Computed values

Within r2SCAN+rVV10, a-Ga0.87Sn0.13Ox (remark: a learned potential made the glass) is found to have a Cahill–Pohl κ_min at 300 K of 1.1 W/m-K, a high-temperature amorphous limit of thermal conductivity (Cahill–Pohl) of 1.2 W/m-K, a longitudinal speed of sound of 5.64 km/s and a transverse acoustic velocity of 2.86 km/s.

Within r2SCAN+rVV10, amorphous Zr37La31Al25Si7 oxide (remark: a learned potential made the glass) is found to have a Cahill–Pohl κ_min at 300 K of 0.96 W/m-K, a high-temperature amorphous limit of thermal conductivity (Cahill–Pohl) of 1.1 W/m-K, a longitudinal speed of sound of 5.40 km/s and a transverse acoustic velocity of 2.81 km/s.

a-Hf0.42Ti0.24Si0.19Al0.15Ox was studied in r2SCAN+rVV10 (remark: a learned potential made the glass), where its Cahill–Pohl κ_min at 300 K equals 1.0 W/m-K, its high-temperature amorphous limit of thermal conductivity (Cahill–Pohl) equals 1.1 W/m-K, its longitudinal speed of sound equals 5.23 km/s and its transverse acoustic velocity equals 2.81 km/s.

Within r2SCAN+rVV10, amorphous Sn47Ga25Zn23In5 oxide (remark: a learned potential made the glass) is found to have a Cahill–Pohl κ_min at 300 K of 0.99 W/m-K, a high-temperature amorphous limit of thermal conductivity (Cahill–Pohl) of 1.1 W/m-K, a longitudinal speed of sound of 5.26 km/s and a transverse acoustic velocity of 2.74 km/s.

Within r2SCAN+rVV10, amorphous zirconium lanthanum oxynitride (Zr0.9La0.1O0.995N0.636) (remark: a learned potential made the glass) is found to have a Cahill–Pohl κ_min at 300 K of 1.0 W/m-K, a high-temperature amorphous limit of thermal conductivity (Cahill–Pohl) of 1.2 W/m-K, a longitudinal speed of sound of 5.86 km/s and a transverse acoustic velocity of 3.01 km/s.

a-Ga0.37Zn0.29Sn0.21Al0.13Ox was studied in r2SCAN+rVV10 (remark: a learned potential made the glass), where its Cahill–Pohl κ_min at 300 K equals 1.0 W/m-K, its high-temperature amorphous limit of thermal conductivity (Cahill–Pohl) equals 1.1 W/m-K, its longitudinal speed of sound equals 5.35 km/s and its transverse acoustic velocity equals 2.79 km/s.

Within r2SCAN+rVV10, amorphous silicon aluminum oxynitride (Si0.73Al0.27O0.875N0.66) (remark: a learned potential made the glass) is found to have a Cahill–Pohl κ_min at 300 K of 1.4 W/m-K, a high-temperature amorphous limit of thermal conductivity (Cahill–Pohl) of 2.0 W/m-K, a longitudinal speed of sound of 8.43 km/s and a transverse acoustic velocity of 4.83 km/s.

amorphous Sb35Se38Te27 was studied in r2SCAN+rVV10 (remark: a learned potential made the glass; its conductivities tend to be high), where its Cahill–Pohl κ_min at 300 K equals 0.25 W/m-K, its high-temperature amorphous limit of thermal conductivity (Cahill–Pohl) equals 0.25 W/m-K, its longitudinal speed of sound equals 2.22 km/s and its transverse acoustic velocity equals 1.17 km/s.

Within r2SCAN+rVV10, amorphous silicon-carbon (49 at.% Si and 51 at.% C, density 2.469 g/cm³) (remark: a learned potential made the glass; the glass is under strong stress) is found to have a Cahill–Pohl κ_min at 300 K of 1.5 W/m-K, a high-temperature amorphous limit of thermal conductivity (Cahill–Pohl) of 2.2 W/m-K, a longitudinal speed of sound of 9.72 km/s and a transverse acoustic velocity of 6.33 km/s.

a-Te0.54Sb0.46 was studied in r2SCAN+rVV10 (remark: a learned potential made the glass; its conductivities tend to be high), where its Cahill–Pohl κ_min at 300 K equals 0.23 W/m-K, its high-temperature amorphous limit of thermal conductivity (Cahill–Pohl) equals 0.23 W/m-K, its longitudinal speed of sound equals 2.21 km/s and its transverse acoustic velocity equals 1.15 km/s.

Within r2SCAN+rVV10, amorphous B60N40 at 2.316 g/cm³ (remark: a learned potential made the glass) is found to have a Cahill–Pohl κ_min at 300 K of 1.8 W/m-K, a high-temperature amorphous limit of thermal conductivity (Cahill–Pohl) of 3.1 W/m-K, a longitudinal speed of sound of 11.1 km/s and a transverse acoustic velocity of 6.30 km/s.

Within r2SCAN+rVV10, a-Te0.37As0.32Ge0.31 (remark: a learned potential made the glass; its conductivities tend to be high) is found to have a Cahill–Pohl κ_min at 300 K of 0.30 W/m-K, a high-temperature amorphous limit of thermal conductivity (Cahill–Pohl) of 0.31 W/m-K, a longitudinal speed of sound of 2.55 km/s and a transverse acoustic velocity of 1.39 km/s.